First-principles data

According to GGA-PBEsol, Ni3Cu (space group #47) has a net magnetic moment of 0.38 μB/atom.
According to GGA-PBE, TiW (space group #65) (biaxial ε_∥ = +2%, (010) plane) has a longest distance from W to its first shell of neighbours of 2.802 Å and a strain normal to the (010) plane of -2.016 %.